Calculated properties

Si: silicon with 1 As added and 2 Si removed, structure c27df4 was studied in PBEsol, where its energy from the start equals -0.69 eV.
Within PBEsol, HfO2: monoclinic HfO2 with 2 F and 1 Ti added, and 1 Hf and 1 O removed, structure 5f783a is found to have an energy from the start of 0.03 eV.
Within PBEsol, SiC: 4H-SiC with 2 C added and 1 Si removed, structure bf0540 is found to have an energy from the start of -0.83 eV.
Within PBEsol, GaN: GaN with 1 C and 1 O added, and 1 N removed, in charge state +2, structure 0c1b67 is found to have an energy from the start of -4.57 eV.